Compound; System; Functional; Remark; Mean surface M–(μ_3-OH) distance [Å]; Average net charge from Bader analysis of surface OH attached to 3 metal centers [e]; Mean surface M–(μ_4-OH) distance [Å]; Average net charge from Bader analysis of surface OH attached to 4 metal centers [e]
free-standing (10-11) La2O3 slab (hexagonal, P-3m1) comprising 6 cation layers; 2×1 slab with H2O adsorbed on both sides, 3 per 55 Å² on each, indexed to a 3.9 × 3.9 × 6.1 Å cell; r2SCAN+rVV10; not checked against measurements; 2.55; -0.77; 2.65; -0.77